Calculated properties

Task: estimate the HSE06 result for Si on C's site near the interface of nitrided SiO2 on the polar faces of 4H-SiC (3.8 Å into the 4H-SiC from interface 1, the Si face, (0001), of 4H-SiC against nitrided SiO2, at a site bonded to 4 Si) (remark: one site in one model; shallow levels aren't counted).
Answer: equilibrium charge state for E_F = E_VBM of 4H-SiC 1 e and most stable charge state when E_F lies at the CBM of 4H-SiC 0.00 e